{"compound": "Si2GeO6", "space_group": "C222", "method": "PW91", "remark": "doubtful", "hole effective mass (harmonic mean over directions) [m0]": 3.038}
{"compound": "cubic PbZrO3", "space_group": "Pm-3m", "method": "PBE", "remark": "doubtful", "hole effective mass (harmonic mean over directions) [m0]": 1.680}
{"compound": "PbGeSi2O8", "space_group": "P3m1", "method": "r2SCAN", "remark": "doubtful", "hole effective mass (harmonic mean over directions) [m0]": 2.788}
{"compound": "scandium gallium oxide (ScGa3O6)", "space_group": "R3", "method": "PBE", "remark": "doubtful", "hole effective mass (harmonic mean over directions) [m0]": 1.952}
{"compound": "cubic Li3Bi", "space_group": "Fm-3m", "system": "+2.4% biaxial strain in the (001) plane", "method": "PBEsol", "remark": "doubtful: the gap is so narrow that the bands may be inverted", "hole effective mass (harmonic mean over directions) [m0]": 0.165}
{"compound": "ordered W0.5Mo0.5Se0.75S0.25Te", "system": "2D form", "method": "GLLB-SC", "remark": "doubtful", "hole effective mass (harmonic mean over directions) [m0]": 0.659}
{"compound": "ordered Sn0.5Si0.5C4", "space_group": "P1", "system": "P1 ordering, 80% unlike pairs", "method": "PBE", "remark": "doubtful", "hole effective mass (harmonic mean over directions) [m0]": 0.715}
{"compound": "ordered Ba0.5Sr0.5ZrO3", "space_group": "P4/mmm", "system": "ε_biax = +1.2% in the (001) plane", "method": "PBEsol", "remark": "doubtful", "hole effective mass (harmonic mean over directions) [m0]": 1.263}